{"formula": "alpha-quartz SiO2", "sg": "P3221", "case": "Br on O's site, net spin 0 μB at charge +1 and 1 μB at charge 0", "xc": "DFT-r2SCAN", "remark": "one vibration describes it poorly; from an extrapolated curve; such values missed their lab check", "Huang–Rhys factor S for relaxation in charge state 0 from the geometry of charge state +1": 80}